1. LaBiAl2O6 (R3, #146), Sn dopant on a Bi site, 1/4 substitution: TASK cell spin magnetic moment 0.999 Bohr magnetons, largest on-site spin moment 0.411 Bohr magnetons
2. MgZrGe2O7 (C2, #5), neutral H at an interstitial site, calculated in a cell of 33 atoms: TASK cell spin magnetic moment 1 Bohr magnetons, largest on-site spin moment 0.356 Bohr magnetons
3. Ca4PBr5 (C2/m, #12), Ge dopant on a P site, 1/4 substitution: BLYP+D3 cell spin magnetic moment 1 Bohr magnetons, largest on-site spin moment 0.445 Bohr magnetons
4. CaAl2O4 (P2_1/m, #11), Bi dopant on a Ca site, 1/4 substitution: r2SCAN+D3(BJ) cell spin magnetic moment 1 Bohr magnetons, largest on-site spin moment 0.187 Bohr magnetons